First-principles data

Compound  Symmetry  Case  Theory  Remark  E_surf [J/m²]  experiment
ordered Mg0.2Zn0.8MoAl2 (120) surface  I4/m  -  r²SCAN  -  2.1  -
pre-perovskite PbTiO3  I4/m  (100) surface  r²SCAN  -  0.5  -
Ir10Be3Ga7  P4mm  (113) surface  r²SCAN  -  2.0  -
Ga15CdAs15Po (110) surface  Cm  -  r²SCAN  -  0.5  -
TaNa3Se4 (310) surface  I-43m  -  r2SCAN+rVV10  perhaps lowered by a distortion  0.5  -
Y2CsSi2Te2 (10-10) surface  P-3m1  -  r²SCAN  -  0.4  -
TaAlSrBaO6 (100) surface  P4/nmm  -  r²SCAN  -  1.4  -
NaSrCaNF2  P3m1  (01-12) surface  r²SCAN  -  0.5  -
Co2BeAl  Fm-3m  (210) surface, no spin  r²SCAN  -  3.0  -
Co2FeTi (111) surface  P4/mmm  -  r²SCAN  -  2.6  -
IrCaGe3 (210) surface  Pm-3n  -  r²SCAN  -  1.0  -
Th4N5H  P2/m  (11-1) surface  r²SCAN  -  1.0  -
CrCuO4 (001) surface  P-1  -  r2SCAN+U+rVV10  -  0.3  -
Ni3PdB2  Fmm2  (110) surface, no spin  r²SCAN  -  2.0  -
Zr2HfN3 (112) surface  I4/mmm  -  r2SCAN+rVV10  -  2.4  -
FeCo2Si3  Cmmm  (151) surface  r²SCAN  -  1.6  -
hibonite (Al12CaO19)  -  (10-11)-oriented surface  r²SCAN  perhaps lowered by a distortion  2.4  -
Co8AgLi7C32O32 (02-21) surface  R3m  NSP calculation  r²SCAN  perhaps lowered by a distortion  0.2  -
TaZr3N2 (332) surface  Cmcm  -  r²SCAN  -  2.5  -
8H-SiC  P63mc  (11-20) surface  r2SCAN+rVV10  -  3.4  SiC (phase not stated): mean surface energy 2.8 J/m² (ceramic)
BaIrAs3  I4mm  (103) surface  r²SCAN  -  0.6  -
Ti6CN3 (20-1) surface  P21/m  -  r²SCAN  -  1.8  -
SnZnNaPS (10-17) surface  R3m  -  r2SCAN+rVV10  -  0.7  -
Ta2FeIrGeSb  Pmn21  (021) surface, no spin  r2SCAN+rVV10  may be polar  2.4  -